First-principles data

With r2SCAN+SOC, we obtain for CB electrons in Sr7H12Cl2 (space group P-6, hexagonal) a Seebeck coefficient at 900 K (doping 1e+18 per cm³) of -818 μV/K, a Seebeck coefficient at 900 K (doping 1e+19 per cm³) of -619 μV/K, a Seebeck coefficient at 900 K (doping 1e+20 per cm³) of -421 μV/K and a Seebeck coefficient at 900 K (doping 1e+21 per cm³) of -222 μV/K.
With DFT-r2SCAN, we obtain for BaAl2GeS6 (space group P1, triclinic) (remark: signs depend on the cell's orientation) a piezoelectric stress coefficient (e11) of -0.03 C/m², a piezoelectric stress coefficient (e12) of 0.05 C/m², a piezoelectric stress coefficient (e13) of -0.07 C/m², a piezoelectric stress coefficient (e14) of 0.19 C/m², a piezoelectric stress coefficient (e15) of 0.29 C/m² and a piezoelectric stress coefficient (e16) of -0.06 C/m².
Calculations on Na2PtO3 (space group Fddd, orthorhombic) with DFT-r2SCAN yield a mean on site force constant (Na) of 82 N/m, a mean on site force constant (Pt) of 608 N/m and a mean on site force constant (O) of 212 N/m.
With r2SCAN+SOC, we obtain for Cu2SnSeS2 (space group Cmc2_1, orthorhombic) (remark: The undoped crystal's own electrons and holes change the coefficient by 10 μV/K or more up to 10¹⁹ per cm³ at 300 K, up to 10²⁰ at 600 K and up to 10²⁰ at 900 K, and the second set's often at heavier doping and lower temperature too. Those values, of which some even have their sign reversed, hang on the gap, and on giving electrons and holes the same relaxation time. r2SCAN usually makes a gap too narrow. HSE06 gives these bands a gap of 0.60 eV) a undoped conductivity over relaxation time (300 K) of 0.73 ×10¹⁸ per Ω m s, a undoped conductivity over relaxation time (600 K) of 2.0 ×10¹⁸ per Ω m s and a undoped conductivity over relaxation time (900 K) of 3.8 ×10¹⁸ per Ω m s.